DFT results

formula & symmetry & theory & reflectance (450 nm) [%] & reflectance (550 nm) [%] & reflectance (633 nm) [%] & reflectance (650 nm) [%] \\
\hline
Lu$_5$Si$_3$C & P6$_3$/mcm & r²SCAN & 48 & 45 & 42 & 42 \\